First-principles data

At the HISS level, tellurium substituting for oxygen (TeO) in monoclinic HfO$_{2}$ (on the O site with 4 Hf neighbours at a mean 2.20 Å, net spin 1 μB at charge +3 and 0 μB at charge +2, in a metastable form at charge +2) (remark: it has rearranged away from the named sites; one charge is never the lowest (negative U); the host also self-traps holes; such values missed their lab check) shows an emission linewidth at 0 K for hole capture by the +2 charge state of 0.50 eV.